DFT results

## the gas-phase reaction Rh(hfac)3 → Rh(hfac)2 + hfac, hfac: hexafluoroacetylacetonato
ωB97M(2)//PBE0-D3(BJ) results
remark: not checked against measurements
ΔH_diss(298 K) of the bond: 327.2 kJ/mol

## gas-phase reaction TaCl5 + HI → TaCl4I + HCl
transition-state theory with Eckart tunneling on ωB97M-V//ωB97X-D3(BJ) results
remark: this method missed its lab check on rates
log10 per-collision reaction probability (HPL, 100 °C): -8.4
log10 per-collision reaction probability (HPL, 200 °C): -7.4
log10 per-collision reaction probability (HPL, 300 °C): -6.7
log10 per-collision reaction probability (HPL, 400 °C): -6.2

## Ni in place of one Sc atom 4.9 Å below the Al/Sc-terminated Al3Sc(111) surface
rev-vdW-DF2 results
remark: this method missed its lab check on pure metals
E_sub (Ni replacing Sc, vs. solid Sc and FM solid Ni): 1.93 eV

## a free-standing (010) film of 8 cation layers cut from polar orthorhombic (Pca21) HfO2, polar axis c, with 2 × (O replaced by 2 F) on each face per 26 Å² cell
r²SCAN+rVV10 results
remark: not checked against measurements
ECN of cation layer 1 from each surface, averaged over the two sides: 6.7
ECN of cation layer 2 from each surface, averaged over the two sides: 6.5
ECN of cation layer 3 from each surface, averaged over the two sides: 6.7
ECN of cation layer 4 from each surface, averaged over the two sides: 6.8